Simulation summary

[DFT-PBEsol] La2MgY (Fm-3m): formation energy per atom = 0.03 eV per atom
[r2SCAN+D3(BJ)] ordered Zr0.5Ti0.5Se1.5S1.5 (Pm): formation energy per atom = -1.23 eV per atom
[DFT-PBEsol] AgPt2Ti (I4/mmm): formation energy per atom = -0.64 eV per atom
[rVV10] SnCaBr4 (C2/m): formation energy per atom = -1.70 eV per atom
[RPA@r2SCAN] CoV2Si2 (Immm): formation energy per atom = -0.41 eV per atom
[hybrid DFT (HSE06)] Ag6IrSc (Fm-3m) (remark: doubtful: it includes the strain energy of another functional's geometry): formation energy per atom = 0.16 eV per atom
[r2SCAN+rVV10] ordered Sn2Te0.5S2.5 (Cm): formation energy per atom = -0.46 eV per atom
[vdW-DF-C09] PtNi2Al (I-4m2): formation energy per atom = -0.54 eV per atom